DFT results

compound & system & functional & remark & removal energy (at the easiest site found, with any ligands taken from the surface) [eV] \\
\hline
initially bare (100)-oriented MgO after a surface uptake of 8.5 × 10¹⁴ HBr/cm² & removal of one surface atom as MgBr2(g), surface area of 1.41 nm² per cell & RPBE//r²SCAN+rVV10 & not checked against measurements; a rebuilt layer, which a real surface needn't reach; an upper bound & 2.90 \\
initially clean rutile TiO$_2$(110) with 2.6 O atoms per nm² each replaced by 2 Br atoms & removal of one surface atom as TiBr4(g), surface area of 1.15 nm² per cell & RPBE//r²SCAN+rVV10 & not checked against measurements; a rebuilt layer, which a real surface needn't reach; an upper bound; sensitive to the slab's thickness & 0.25 \\
Ge(100) slab with F surface coverage of 15.6 atoms per square nanometre, built from the bare p(2×2) surface with buckled dimers & removal of one surface atom as GeF4(g), surface area of 1.28 nm² per cell & RPBE//r²SCAN+rVV10 & not checked against measurements; a rebuilt layer, which a real surface needn't reach; an upper bound & 0.01 \\
H-covered diamond(100) at 4.0 H atoms/nm², starting from the clean (2×1) symmetric-dimer surface & removal of one surface atom as CH2(g), surface area of 1.01 nm² per cell & RPBE//r²SCAN+rVV10 & not checked against measurements; an upper bound; its electronic state is in doubt; r2SCAN+rVV10's magnetism here may be an artefact & 9.58 \\
Cl-covered InP(110) at a coverage of 2.7 Cl atoms/nm², starting from the clean surface & removal of one surface atom as PCl3(g), surface area of 1.47 nm² per cell & rev-vdW-DF2//r²SCAN+rVV10 & not checked against measurements; a rebuilt layer, which a real surface needn't reach; an upper bound & 3.93 \\
Si(100)-(2×1), with one H on each dimer atom, after replacing 1.7 H per nm² by Cl & removal of one surface atom as SiCl2(g), 1.18 nm² cell & r²SCAN+rVV10 & not checked against measurements; an upper bound & 5.74 \\
initially clean, siloxane-terminated α-quartz SiO$_2$(0001) surface after adsorption of 2.8 HBr molecules per nm² & removal of one surface atom as H2O(g), surface area of 1.44 nm² per cell & rev-vdW-DF2//r²SCAN+rVV10 & not checked against measurements; a rebuilt layer, which a real surface needn't reach; an upper bound & 2.56 \\
O/Pt(111) with 30.0 O atoms nm⁻² adsorbed on the originally clean surface & removal of one surface atom as PtO2(g), surface area of 0.80 nm² per cell & RPBE//r²SCAN+rVV10 & not checked against measurements; a rebuilt layer, which a real surface needn't reach; an upper bound; its electronic state is in doubt; r2SCAN+rVV10's magnetism here may be an artefact & 4.60 \\